DFT results

the gas-phase dissociative electron attachment e⁻ + CF3CHF → CF3CH⁻ + F, parent molecule: 1,2,2,2-tetrafluoroethyl radical by B2GP-PLYP-D3(BJ)//ωB97X-D3(BJ) (remark: not checked against measurements) → thermochemical threshold energy at 0 K 3.18 eV